Calculated properties

| Formula | Space group | Case | Theory | Remark | Result |
|---|---|---|---|---|---|
| the product complex of the gas-phase protolysis PtF6 + CH3CH(CH3)OH → Pt(CH3CH(CH3)O)F5 + HF | - | triplet | PW6B95-D3(BJ)//ωB97X-D3(BJ) | not checked against measurements; strong spin-orbit coupling is left out | relative enthalpy ΔH at 298 K (isolated reactants taken as zero) -189.6 kJ mol⁻¹ |
| supported Mn_6 cluster on NH2- and NH-covered β-Si3N4(10-10) (4.5 and 4.5 per nm², respectively) | - | unreacted adsorbed state | rev-vdW-DF2 | the same calculation in r2SCAN+rVV10 missed its lab check; its magnetic state differs between methods; the flat form isn't level | energy change on going from the flat-lying to the heaped or upright form -2.67 eV |
| gallium(III) antimonide (GaSb) | F-43m | primary knock-on gallium atom, 7.57 eV PKA bonded to 4 Sb, 144-atom supercell, 0 K, recoil along [0.27 -0.77 1], 48° from the direction to a bonded neighbor, impact parameter 1.1 Å relative to the Ga atom 4.2 Å ahead, single trajectory | r2SCAN molecular dynamics | - | displacement of the primary knock-on atom from its lattice site at 59.82 fs 2.18 Å; displacement of the primary knock-on atom from its lattice site at 88.35 fs 2.92 Å; displacement of the primary knock-on atom from its lattice site at 135.44 fs 3.70 Å; displacement of the primary knock-on atom from its lattice site at 195.44 fs 4.20 Å; displacement of the primary knock-on atom from its lattice site at 292.94 fs 4.94 Å; displacement of the primary knock-on atom from its lattice site at 435.44 fs 5.36 Å |
| OH-terminated α-cristobalite SiO2(101) with 4.9 single Si-OH groups per nm² | - | band of the symmetric Mo-O stretch of OH bonded to Mo (mixed with the motion of the slab's own bonds; one mode per cell) at the reacting site after the step O-MoCl3(OH)* + H2O → O-MoCl2(OH)2* + HCl (earlier: MoCl5 binds at O-H and loses Cl as HCl, then H2O replaces the grafted group's Cl with OH, releasing HCl), simulation cell of 1.6 nm² | r2SCAN+rVV10 | the product may have lower forms; less sure, as it couples to atoms that were held | relative contribution of the named vibration to the band 48 % |
| the gas-phase oxidative addition Rh(CH2CHCH2)(CO)2 + PH3 → RhH(CH2CHCH2)(PH2)(CO)2 | - | - | CCSD(T)//ωB97X-D3(BJ) | the same calculation in ωB97M-V missed its lab check on activation energies; part of the path wasn't followed, so the barrier may be higher; its basis overbinds saddles with such heavy atoms, so the barrier is probably too low | ΔH‡(298 K) from separated reactants on the singlet surface 34.9 kJ mol⁻¹ |
| sapphire (aluminum(III) oxide) | - | copper–nitrogen complex (Cu_i–N_O), charge +1, spin 1/2, about C1 symmetry, nucleus: O with 4 Al at 1.92 to 2.09 Å and 1 Cu at 2.04 Å, 2.04 Å from the atom with the most spin, mean of 2 alike | HSE06 hybrid DFT | - | isotropic ¹⁷O hyperfine constant A_iso -15.6 MHz; axial component of the ¹⁷O hyperfine tensor, (A∥ − A_iso)/2 -6.15 MHz; oxygen-17 quadrupole coupling constant (QCC) 1.80 MHz; quadrupolar asymmetry parameter ηQ 0.40; net spin within the atom's Voronoi cell 0.028 electrons; s-projected spin magnetization within the atom's PAW sphere 0.002 electrons |
| bare Ta(110) slab | - | O atom (bonded to H and C, and to 2 Ta of the surface) of intact adsorbed acetic acid, adsorbed at a surface density of 0.81 × 10¹⁴ per cm² | RPBE ΔSCF on r2SCAN+rVV10 geometries | at best metastable, as a reacted form is lower | EB(O 1s) (EF = 0, calibrated to one experimental line) 534.10 eV |
| SiH2I2(ads) → SiHI2(ads) + H(ads) on Mo3Si(110) (Si termination, I precoverage 5.9 nm⁻²) | - | A = 1.35 nm² | RPBE//rev-vdW-DF2 | the layer rearranges into a higher form than its reference, and a lower one may exist | activation energy of the reverse reaction from the separately adsorbed products 0.30 eV |
| CuInP2S6-type monolayer of CuGaP2S6 | - | relaxed from a polar start, dipole up | r2SCAN meta-GGA | not checked against measurements; another form is lower than the polar one | VBM energy with the top-side vacuum level set to zero -5.966 eV; conduction-band minimum (CBM) measured from the upper-surface vacuum level -4.118 eV |
| surface reaction TiI4(ads) + SiCl3(ads) → TiI3(ads) + SiCl3I(ads) on Si/Ti-terminated Ti5Si3(0001) | - | - | r2SCAN+rVV10//rev-vdW-DF2 | this method puts whole depositions too far uphill; run without spin, with rev-vdW-DF2's change with spin added; the program warned about an electronic state | ΔE_rxn (species adsorbed separately) 0.36 eV |
| wurtzite gallium mononitride | - | magnesium–arsenic complex (Mg_Ga–As_N), charge 0, spin 1/2, about C3v symmetry, nucleus: Ga with 4 N at 1.91 to 1.96 Å, 3.7 Å from the atom with the most spin, mean of 6 alike | HSE06 hybrid DFT | the isotropic part lacks core polarization | principal value of A(⁶⁹Ga) closest to zero -7.32 MHz; gallium-69 hyperfine parameter along the principal axis of second-strongest coupling -7.90 MHz; principal value of A(⁶⁹Ga) with the greatest magnitude -8.23 MHz |
| H/4H-SiC(11-20) at 29.8 H per nm², starting from the bare surface | - | removal of one surface atom as SiH4(g), cell area 1.07 nm² | r2SCAN+rVV10 | not checked against measurements; a rebuilt layer, which a real surface needn't reach; an upper bound | lowest removal energy found among the sites, with any ligands supplied by the surface 2.41 eV |
| pristine Hf-O bond near the interface of amorphous HfO2 on one-layer WSe2 | - | 2.4 Å into the amorphous HfO2 from interface 1, total charge 0, reaction: Hf-O + HF → Hf-F + H-O | HSE06+D3(BJ) | one path at one site in one model; not checked against measurements | initial-state energy on the reaction path, measured from the bare neutral site and isolated HF -0.64 eV; ETS − E(site⁰) − E(HF, gas) 0.41 eV; final-state energy relative to the isolated neutral site and gas-phase HF -0.86 eV |
| dissociation of adsorbed (CH3)3CNH2 into CH3C(CH2)(CH3)NH2* and H* on Ru(0001) bearing 2.9 trimethylenemethane per nm² | - | 1.02 nm² cell, tmm: trimethylenemethane | r2SCAN+rVV10//rev-vdW-DF2 | the same calculation in rev-vdW-DF2 missed its lab check on clean surfaces' barriers; it binds differently on the clean surface | transition-state destabilisation relative to the clean surface, both energies referenced to the gas (positive = less stable) 1.32 eV |
| wurtzite ZnO | P63mc | vanadium (V, which isn't a vacancy) on Zn's site, charge +1, spin 1, about C3v symmetry, nucleus: Zn with 4 O at 1.95 to 2.02 Å, 3.27 Å from the atom with the most spin, mean of 6 alike | HSE06 hybrid DFT | the isotropic part lacks core polarization | ⁶⁷Zn HFC tensor eigenvalue of least magnitude 2.46 MHz; zinc-67 hyperfine interaction along the principal axis of intermediate coupling strength 2.49 MHz; ⁶⁷Zn principal hyperfine coupling constant (largest in magnitude) 3.08 MHz |
| the reaction SiBr2* → SiBr* + Br* on Si-terminated ZrSi2(021) (axes c < a < b) | - | - | rev-vdW-DF2 | not checked against measurements | ΔE_rxn (species adsorbed separately) -0.97 eV |
| vacuum-separated Hf0.5Zr0.5O2 (011) slab containing 12 cation planes and constructed from the non-centrosymmetric orthorhombic structure (space group Pca2_1) | - | polar c axis, layer-by-layer Hf/Zr ordering, no adsorbates | r2SCAN+rVV10 | not checked against measurements; it may have no barrier to the lower form; only metastable | E_vac(P+ face) − E_vac(P− face) -2.99 eV |
| reaction NbH3Cp2(g) + 13/3 SiH2I2(g) → NbSi2(s) + cyclo[CH(SiH3)CHCHCHCH](g) + 5/3 CH3CCH(g) + 4/3 SiI2(g) + 1/2 H2(g) + 6 HI(g) | - | - | r2SCAN+rVV10//rev-vdW-DF2 | this method missed its lab check, putting depositions too far uphill | ZPE-uncorrected reaction energy (electronic energies only) 7.86 eV; Gibbs free energy change at 200 °C for gaseous reactants and products each at 1 bar 3.97 eV; Gibbs free energy change at 300 °C for gaseous reactants and products each at 1 bar 3.22 eV; Gibbs free energy change at 400 °C for gaseous reactants and products each at 1 bar 2.47 eV |
| amorphous Ga-Zn oxide (Ga:Zn = 1:2) | - | O atom (bonded to 1 Ga and 3 Zn; 3.38 Å from the defect) at interstitial H (charge -1; as a hydroxyl; nearest metals Ga at 2.3 Å, Zn at 2.4 Å, Ga at 2.6 Å, Ga at 2.7 Å and Zn at 2.8 Å) | r2SCAN meta-GGA | such values missed their lab check; a learned potential made the glass; it may ionize in a larger cell; metals trap two of the electrons, and in HSE06 such forms are almost never as stable as charge +1 | ¹⁷O quadrupole coupling C_Q (eQV_zz/h) -2.81 MHz; ηQ 0.79 |
| InP (F-43m) with F on 3.12% of the P sites (6.1×10²⁰ cm⁻³) | - | periodic array of neutral dopants, at the undoped r2SCAN+rVV10 lattice, site symmetry mm2, no spin-orbit coupling | LAK on r2SCAN geometries | not checked against measurements; another form is close in energy, and other methods may prefer it; other states lie between the host-like edges | theoretical shift in bandgap energy from the undoped to the doped crystal (host-like band edges) 0.174 eV |
| bare GaAs(110) | - | band of the symmetric C-H stretch of CH3 bonded to N (2 modes per cell) at the reacting site after the step SiMe3(NMe2) → SiMe3* + NMe2*, 1.4 nm² cell | DFT (PBEsol) | the product may have lower forms | average length of the bonds undergoing the stretching vibration 1.114 Å |
| the reaction Zn(Me-amd)(C2H5)* → Zn(Me-amd)* + C2H5* on Ni(111) | - | Me-amd: N,N'-dimethylacetamidinate | harmonic transition-state theory on RPBE//rev-vdW-DF2 | only an estimate, as no saddle converged | log10(k1/s⁻¹), forward step, T = 200 °C 7.4; log10(k1/s⁻¹), forward step, T = 300 °C 8.3; log10(k1/s⁻¹), forward step, T = 400 °C 9.0; log10(k_rev/s⁻¹) at 300 °C, per site at unit coverages 5.3; reactive sticking coefficient at 300 °C (log10) -11.7 |
| Si-Si bond cleavage in Si(NH2)3-SiH3 by HF2⁻ in aqueous solution (Si-rich SiN_x cluster model) | - | 3 additional explicit water molecules, 1 M etchant, associative mechanism | ωB97M-V/SMD//B3LYP-D4 | this method missed its lab check; the change with temperature is unreliable; probably overstates the barrier, as another protonated group would leave first; a lower path may exist | free energy of activation ΔG_act (80 °C, max. rise from reactants or any prior minimum) 62.3 kJ mol⁻¹; log10 of the Eyring rate constant per bond (s⁻¹) at 80 °C and 1 M etchant 3.7 |
| the gas-phase protolysis AlCl3 + HBr → AlBrCl2 + HCl | - | - | CCSD(T)//ωB97X-D3(BJ) | - | reaction enthalpy ΔHr (298 K) 0.7 kJ mol⁻¹ |